DFT results

Compound, Symmetry, System, Theory, E_strained − E_unstrained [meV atom⁻¹], Tension-positive uniaxial stress [GPa]
Ge3Si3N8, R3, +1.5% uniaxial strain along [0001], MACE-MPA-0 (machine-learned potential), 2.801, 5.511